First-principles data

pristine Si(001)(2×1), band of the Sn-H stretch of SnH3 bonded to Ge (one mode per cell) at the reacting site after the step SnH4(g) → SnH3* + H* (at neighbouring atoms of two dimers in one row (bare Ge and bare Ge)), computational cell 2.4 nm² in area | r2SCAN+rVV10 (remark: the product may have lower forms) | bond length averaged over the stretching bonds 1.710 Å | axial component of the bond's Cartesian interatomic force constant 12.8 eV/Å²